DFT results

Ni2VS4 (C2/m) was studied in r2SCAN, where its net magnetic moment equals 0.00 μB/atom.
MgFeNi2B2 (P62) was studied in r2SCAN, where its net magnetic moment equals 0.00 μB/atom.
Within r2SCAN, Mn6RhAl3 (R-3m) is found to have a net magnetic moment of 0.68 μB/atom.
CuMn2PN4 (I-42m) was studied in r2SCAN, where its net magnetic moment equals 1.00 μB/atom.
Fe2PoO5 (P4/mmm) was studied in r2SCAN+U, where its net magnetic moment equals 0.00 μB/atom.
Within r2SCAN, Sr2Ru3O10 (C2/m) is found to have a net magnetic moment of 0.00 μB/atom.
HfZrNi2 (Amm2) was studied in PBEsol, where its net magnetic moment equals 0.00 μB/atom.
Within r2SCAN+rVV10, Mn2O3 (manganese sesquioxide) (C2/c) is found to have a net magnetic moment of 0.00 μB/atom.
Zr2SBr2 (R-3m) was studied in r2SCAN+rVV10, where its net magnetic moment equals 0.00 μB/atom.
Within r2SCAN, MgBe2O3 (Cc) is found to have a net magnetic moment of 0.00 μB/atom.
Cs2MnI4 (Pnma) was studied in r2SCAN+U+rVV10, where its net magnetic moment equals 0.00 μB/atom.
Within r2SCAN+U, PdVF7 (P-1) is found to have a net magnetic moment of 0.00 μB/atom.